{"formula": "Fe6CoRhPt", "sg": "P-3m1", "xc": "r2SCAN", "mean atomic volume [A^3/atom]": 12.7}